Computed values

ZnInGaO4 [R3m, #160] by r2SCAN → density 6.39 g/cc, energy above the lowest-energy combination of other phases 22 meV per atom, cohesive energy per atom 4.46 eV/atom [experiment: ZnInGaO4 (R-3m): density = 6.1 g/cm³ (single crystal, epitaxial film, X-ray reflectivity)]
LaMnSi [P4/nmm, #129] by r2SCAN → enthalpy of formation -0.61 eV/atom